Calculated properties

Q: What does DFT (r2SCAN) give for an In atom (bonded to 5 O at 2.03 to 2.29 Å) in a-InGaZnO4 (low density, 5.24 g/cc) (pristine, quenched model 1) (remark: such values missed their lab check, which had only other elements; a learned potential made the glass)?
A: The indium-115 quadrupolar coupling C_Q is -219 MHz and the asymmetry parameter of the nuclear quadrupole interaction is 0.09.